Simulation summary

## ThS (space group Fm-3m)
DFT-LDA results
remark: doubtful
average vF: 5.425 10⁵ m/s

## triclinic Sb4Se3Te3 (space group P1), neutral O_i, 30-atom simulation cell
HSE06@PBE results
theoretical largest gap near EF: 0.801 eV
theoretical energy gap between occupied and unoccupied states: 0.801 eV
experiment: undoped Sb2Se1.5Te1.5 (alloy): optical gap = 0.09 eV (optical properties)

## β-tin (110), 8.4 Å thick film
DFT (PBE) results
average DOS within approximately ±0.2 eV of the Fermi level: 0.701 states/eV per atom

## tetragonal Cs2SnICl5 (space group I4mm)
DFT (PBE) results
remark: doubtful: the cell and its end members may not have kept one structure
Cs2SnI6–Cs2SnCl6 mixing energy (Fm-3m endmembers as reference): 11.12 meV/atom